Calculated properties

Q: What does HSE06 give for neutral Oᵢ in Ag4 Al7 Ca3 (space group P1̄, #2) (28-atom supercell)?
A: The N(E) within ~0.4 eV of E_F is 0.302 states/eV per atom.

Q: What does r2SCAN give for S4 Se4 Ta1 W3 (space group Imm2, #44)?
A: The N(E) within ~0.4 eV of E_F is 0.264 states/eV per atom.

Q: What does PBEsol give for magnetite (Fe3O4) (space group Fd-3m)?
A: The N(E) within ~0.4 eV of E_F is 0.861 states/eV per atom, the spin polarisation in the vicinity of the Fermi level is -94.03 % and the maximum site-projected spin moment is 3.148 μ_B.
When it is measured, the ordered moment is 3.82 μB (single crystal, for Fe, 298 K, A (tetrahedral) site, 1.2% Ti, room temperature uncertain).

Task: estimate the HISS result for Cd substituting for Cr in C15 NbCr2 (space group Fd-3m) (1 in 16).
Answer: N(E) within ~0.4 eV of E_F 0.481 states/eV per atom

Q: What does HSEsol give for S_Se in Cu2 Hg1 Se1 Sn1 Te3 (space group Cm, #8) (1-in-4 replacement)?
A: The N(E) within ~0.4 eV of E_F is 0.043 states/eV per atom.

Q: What does HISS give for Re substituting for Sn in RhSn2 (space group I4/mcm) (1 in 16)?
A: The N(E) within ~0.4 eV of E_F is 0.337 states/eV per atom.

Task: estimate the r2SCAN+SOC result for neutral v_W in Mo2 Ta1 W1 (space group P4/mmm, #123) (32-atom supercell).
Answer: N(E) within ~0.4 eV of E_F 0.604 states/eV per atom

Q: What does PBEsol give for Hf_Ta in Au5 Ta1 (space group Amm2, #38) (1-in-6 replacement)?
A: The N(E) within ~0.4 eV of E_F is 0.493 states/eV per atom.

Task: estimate the LDA result for Co1 V11 (space group Immm, #71).
Answer: N(E) within ~0.4 eV of E_F 1.297 states/eV per atom

Q: What does HSE06 give for W_Pu in rock salt plutonium monobismuthide (1-in-16 replacement)?
A: The N(E) within ~0.4 eV of E_F is 0.356 states/eV per atom, the spin polarisation in the vicinity of the Fermi level is 81.45 % and the maximum site-projected spin moment is 5.217 μ_B.

Q: What does HSE06 give for neutral v_Se (site 7 of 8) in Mo1 Nb2 Se8 W1 (space group P3m1, #156) (36-atom supercell)?
A: The N(E) within ~0.4 eV of E_F is 0.279 states/eV per atom.

Q: What does PBEsol give for B5 Ga1 P6 (space group P1, #1) (remark: doubtful: it relaxed to a cell whose proportions differ from the given one's by over 8%)?
A: The N(E) within ~0.4 eV of E_F is 0.044 states/eV per atom.